{"compound": "O9Sc4Y2", "space_group": "Cm", "method": "DD-r2SCANH", "calculated largest eigenvalue gap in the neighborhood of the Fermi level [eV]": 6.223, "calculated highest occupied to lowest unoccupied eigenvalue gap [eV]": 6.223}